Calculated properties

Compound & Symmetry & Case & Method & Remark & Griffith mode-I fracture toughness (lowest over the crack front's directions) [MPa m^0.5] & Griffith mode-I fracture toughness (highest over the crack front's directions) [MPa m^0.5] \\
\hline
tetragonal zirconium trialuminide & I4/mmm & cleavage on the (101) plane, D0_23 structure & DFT-r2SCAN & this method missed its lab check; leaves out plastic flow and lattice trapping & 0.89 & 0.91 \\